| formula | case | functional | remark | result |
|---|---|---|---|---|
| interstitial O at the coincidence interface of Al3Sc(111) with Ta-terminated WC-type TaN(0001) | one solute atom per 0.87 nm², matched at 1:4 surface cells, rotated by 0°, TaN strained by -1.6% and -1.6% | r2SCAN | not checked against measurements; an idealized interface, with no sites tried inside the TaN; the host has moments that may be an artifact; the conductor would break within itself first | fracture-surface segregation energy of an interstitial solute relative to bulk Al3Sc, solute on the TaN side (negative if bound) -2.57 eV |
| HfO2:Ce (Pca2₁, Ce on 6.25% of cation sites) | Hf30Ce2O64 SQS (one configuration), (111) film strained biaxially by -2%, collective polarization reversal, o-t-o path | HSE06 on r2SCAN+rVV10 geometries | the tetragonal structure is distorted | calculated Eg (at the transition state) 4.16 eV |
| appearance of Au⁺ from gas-phase AuI under electron impact (co-products: I + 2 e⁻) | - | B2GP-PLYP-D3(BJ)//ωB97X-D3(BJ) | not checked against measurements; includes a large, rough spin-orbit shift | minimum energy thermochemically required for the reaction at 0 K 11.55 eV |
| Al surface vacancy at the fcc Al (311) surface | larger 132-site slab cell, bulk-terminated surface | RPBE | not checked against measurements | formation energy with respect to the bulk 0.23 eV |